{"compound": "Zr2CP", "space_group": "R-3m", "method": "DFT (PBEsol)", "density of states within about 0.2 eV of the Fermi energy [states/eV per atom]": 0.343, "⟨vF⟩ [10⁵ m/s]": 6.233, "Voigt–Reuss–Hill shear modulus [GPa]": 118.9, "VRH Young's modulus [GPa]": 293.1, "c11 [GPa]": 326.8, "c12 [GPa]": 96.86}
{"compound": "La6ZnCd3", "space_group": "Amm2", "method": "r2SCAN meta-GGA", "cell volume per atom [Å³ per atom]": 30.8}
{"compound": "MgYInCu", "space_group": "F-43m", "method": "PET-OMat-S (machine-learned potential)", "bulk elastic modulus [GPa]": 62}
{"compound": "VPd2Au", "space_group": "P4/mmm, tetragonal", "method": "TM", "cell volume per atom [Å³ per atom]": 14.9}